DFT results

| Formula | System | Theory | Remark | 200 °C forward rate constant, log10(k/s⁻¹) | 300 °C forward rate constant, log10(k/s⁻¹) | 400 °C forward rate constant, log10(k/s⁻¹) | log10 of the backward rate constant in site⁻¹ s⁻¹ at 300 °C and unit coverages | log10 of the reactive uptake coefficient at 300 °C, excluding site blocking by the layer |
|---|---|---|---|---|---|---|---|---|
| reaction CH3OH* → CH3* + OH* on Ir(111) precovered with 1.9 acac per nm² | 1.61 nm² cell, acac: acetylacetonate | harmonic transition-state theory on rev-vdW-DF2 | this method missed its lab check on clean surfaces' barriers; the barrier may be too high, as the path starts above the reactants' lowest state; only an estimate, as no saddle converged | -7.4 | -3.7 | -1.1 | -6.3 | -14.3 |